Compound & Symmetry & System & Theory & Remark & ω$_{max}$(Γ) [cm^-1] \\
\hline
WMoS4 & P-6m2 & +2% uniaxial strain along [11-20] & PET-OMAD-S+D3(BJ) (machine-learned potential) & without LO-TO splitting & 462 \\
PdPt$_3$GeSi$_3$ & Pm & - & SevenNet-l3i5 (machine-learned potential) & without LO-TO splitting & 362 \\